With PET-OMat-S (machine-learned potential), we obtain for SrNi2Zn3 (P6/mmm) a minimum optical phonon frequency ω_min at the Γ point (imaginary modes negative) of 94.64 1/cm.